We ran RPBE at r²SCAN's lattice on the (H_i + V_Hf) complex in hafnium dioxide in Pca2_1 (charge state -3, C1 symmetry) and found that its bond length H-O (at the defect) is 0.972 Å and its distance H···O (to the nearest acceptor that the defect's H faces) is 2.335 Å.